First-principles data

Crystal, System, Method, Remark, Vacuum-referenced Os 4f7/2 core-level binding energy calibrated against one experimental peak [eV]
gaseous osmium tetroxide (OsO4), "Os atom (bonded to 4 O), isolated gas-phase molecule", RPBE ΔSCF on r2SCAN+rVV10 geometries, "its lab check passed, but lacked some of these elements; its calibration, in a metal, may not carry over; functionals disagree widely; less sure for a transition metal in a compound", 64.44